{"formula": "triclinic C10H12FeN6O2PdS4", "sg": "P-1, #2", "xc": "r2SCAN+rVV10", "effective mass of electrons in the layer plane [m0]": 0.59, "electron DOS effective mass [m0]": 1.0, "effective DOS N_c (T = 300 K) [per cm³]": 2.6e+19, "CB1–CB2 separation within the CBM spin channel [eV]": 0.24, "valence-band hole effective mass [m0]": 1.0, "in-plane m_h* [m0]": 0.67}
{"formula": "tetragonal Al3Mn4W", "sg": "P4/mmm, #123", "xc": "DFT-r2SCAN", "V_zz at the W nucleus [×10²¹ V/m²]": 5.36, "(V_xx − V_yy)/V_zz at the W site": 0.00}
{"formula": "triclinic PuNpO6", "sg": "P-1, #2", "xc": "r2SCAN+rVV10", "spacing between the uppermost valence band and the next one of like spin [eV]": 0.51}
{"formula": "tetragonal Mg3S2O10H2", "sg": "P43212, #96", "xc": "DFT-HSE06", "calculated smallest direct band-gap energy E_g,dir [eV]": 7.84, "bandgap calculated with spin–orbit coupling (SOC) [eV]": 7.77}
{"formula": "monoclinic PdZnY2O6", "sg": "P21/c, #14", "xc": "DFT-r2SCAN", "mean atomic volume [Å3/atom]": 11.5}
{"formula": "monoclinic In3SbS6", "sg": "P21/m, #11", "xc": "r2SCAN+rVV10", "n(In 5s) per atom summed over filled states": 0.9, "centroid of the occupied In 5s PDOS (E_VBM = 0) [eV]": -5.94, "n(In 5p) per atom summed over filled states": 1.5, "n(Sb 5s) per atom summed over filled states": 1.9, "centroid of the occupied Sb 5s PDOS (E_VBM = 0) [eV]": -7.78, "n(Sb 5p) per atom summed over filled states": 2.3}
{"formula": "tetragonal BaAtF", "sg": "P4/nmm, #129", "xc": "r2SCAN+rVV10 shifted to the HSE06 gap", "refractive index for 589 nm light polarised normal to the c axis": 2.07, "c-axis refractive index at 589 nm": 2.05}
{"formula": "K3YU2Te6", "sg": "C2/m", "xc": "r2SCAN+rVV10 shifted to the HSE06 gap", "n (E ∥ a, λ = 589 nm)": 2.20, "refractive index for 589 nm light polarised parallel to the b-axis": 2.20, "refractive index at 589 nm normal to the ab plane": 2.33}